Simulation summary

According to r²SCAN+rVV10 with HSE06 band edges, the Mg$_{\mathrm{In}}$ defect in In$_{2}$Te$_{3}$ [#109] (remark: further charges may be stable) has a transition level above valence band (0/-1) of 0.31 eV and a transition level below conduction band (0/-1) of 1.60 eV.
According to r²SCAN with HSE06 band edges, Cl on O's site in Sr3Ga4O9 [P-1] (site 2i at 0.3 0.64 0.91) has a transition level above valence band (+1/-1) of 3.58 eV and a transition level below conduction band (+1/-1) of 1.05 eV.
According to r²SCAN with HSE06 band edges, the V$_{\mathrm{F}}$ defect in K$_{5}$Y$_{2}$Si$_{4}$O$_{13}$F [#11] (remark: further charges may be stable) has a transition level above valence band (+1/0) of 4.16 eV, a transition level below conduction band (+1/0) of 2.02 eV, a transition level above valence band (0/-1) of 5.66 eV and a transition level below conduction band (0/-1) of 0.52 eV.
At the hybrid DFT (HSE06) level, Zn vacancy in MgZnSe2 [Pna21] (remark: further charges may be stable) shows a transition level above valence band (+2/0) of 0.64 eV, a transition level below conduction band (+2/0) of 2.48 eV, a transition level above valence band (0/-2) of 1.15 eV and a transition level below conduction band (0/-2) of 1.97 eV.
At the r²SCAN with HSE06 band edges level, the V$_{\mathrm{Si}}$ defect in high-pressure clinoenstatite (MgSiO$_{3}$) shows a transition level above valence band (+2/+1) of 0.64 eV, a transition level below conduction band (+2/+1) of 6.00 eV, a transition level above valence band (+1/0) of 1.52 eV, a transition level below conduction band (+1/0) of 5.11 eV, a transition level above valence band (0/-1) of 2.65 eV and a transition level below conduction band (0/-1) of 3.99 eV.
At the hybrid DFT (HSE06) level, the Se$_{\mathrm{Cd}}$ defect in CdZnSe$_{2}$ [#8] (2a site at (0, 0, 0)) (remark: further charges may be stable) shows a transition level above valence band (+2/+1) of 0.08 eV, a transition level below conduction band (+2/+1) of 1.77 eV, a transition level above valence band (+1/0) of 0.45 eV, a transition level below conduction band (+1/0) of 1.40 eV, a transition level above valence band (0/-2) of 1.75 eV and a transition level below conduction band (0/-2) of 0.10 eV.
At the r²SCAN with HSE06 band edges level, the O$_{\mathrm{P}}$ defect in Zn$_{2}$GeSiP$_{4}$ [#82] shows a transition level above valence band (+1/0) of 0.88 eV, a transition level below conduction band (+1/0) of 1.01 eV, a transition level above valence band (0/-1) of 0.99 eV and a transition level below conduction band (0/-1) of 0.90 eV.
According to DD-RSH-CAM, the Y$_{\mathrm{Cd}}$ defect in hexagonal CdTe has a transition level above valence band (+1/0) of 2.01 eV and a transition level below conduction band (+1/0) of 0.01 eV.